We ran optPBE-vdW on Ta6CAs5 (Amm2) and found that its volume per atom is 17.8 Å³/atom. We ran DFT-r2SCAN on the vanadium molybdenum oxide V2MoO6 (P-31m) (+2.4% biaxial strain in the (0001) plane) and found that its magnetic moment is 0.44 μB per atom.